1. monoclinic InGa$_3$As$_4$ in Pm: hybrid DFT (HSE06) calculated band gap 0.8 eV [experiment: In0.25Ga0.75As (alloy, F-43m): band gap = 1.18 eV (film, strained on GaAs, optical measurement)]
2. monoclinic Cs$_2$HfCl$_4$Br$_2$ in C2/m: DFT-PBEsol calculated band gap 3.7 eV
3. cubic Sn$_7$C in P-43m: hybrid DFT (HSE06) calculated band gap 0.0 eV
4. tetragonal In$_2$GaAsSb$_2$ in P-4m2, P = 2 GPa: DFT (LDA) calculated band gap 0.0 eV
5. tetragonal Sr$_2$SnAgN in P4/mmm: hybrid DFT (HSE06) calculated band gap 0.0 eV
6. rhombohedral Ga$_2$Al$_2$P$_3$Sb in R3m, applied [0001]–[1-100] shear of +4.5%: HLE17 calculated band gap 0.4 eV
7. fergusonite LuTaO$_4$ in C2/c: DFT-PBEsol calculated band gap 4.0 eV
8. trigonal Ca$_3$Cd$_2$Cu$_2$As$_4$ in P-3m1: DFT-PBEsol calculated band gap 0.2 eV
9. rhombohedral CdZnTe$_2$ in R3m: hybrid DFT (HSE06) calculated band gap 1.7 eV
10. cubic diamond (C), -1.5% axial strain in the [110] direction: DD-RSH-CAM calculated band gap 5.5 eV [experiment: unstrained C (diamond, Fd-3m): band gap = 5.33 eV]
11. tetragonal Sc$_3$PTe$_2$ in I4/mmm: hybrid DFT (HSE06) calculated band gap 0.0 eV
12. CoAgTe4 in P2/m: HISS calculated band gap 0.0 eV
13. Ba2Sc2O5 in C2/m: revM06 calculated band gap 6.9 eV
14. tetragonal CsZnTlH$_4$ in I4mm: hybrid DFT (HSE06) calculated band gap 2.0 eV
15. tetragonal Mo$_3$Cu$_2$Al in P4/mmm: hybrid DFT (HSE06) calculated band gap 0.0 eV
16. tetragonal Al$_6$As$_5$Sb in P-4m2: hybrid DFT (HSE06) calculated band gap 1.7 eV
17. tetragonal Cr$_2$Zn in I4/mmm: PBEsol+DMFT (remark: not the ground state) calculated band gap 0.0 eV
18. MoPd4 in R-3m, -1.5% biaxial strain in the (0001) plane: rSCAN calculated band gap 0.0 eV
19. rhombohedral MgCu$_3$S$_2$Te$_2$ in R3m: DFT (LDA) calculated band gap 0.0 eV
20. SrScF5 in P-1: evGW0@PBEsol calculated band gap 11.1 eV
21. Pb2SbAsO4I2 in Amm2: DFT-PBEsol calculated band gap 1.7 eV
22. rhombohedral TaZrMoP$_3$ in R3: DFT (r2SCAN) calculated band gap 0.0 eV
23. orthorhombic Zr$_2$CoIr$_3$In$_2$ in C222, (010) biaxial strain, ε$_∥$ = +3%, ε$_⊥$ = 0: HSEsol calculated band gap 0.0 eV
24. monoclinic LaCO in C2/m: RS-DDH+SOC calculated band gap 5.0 eV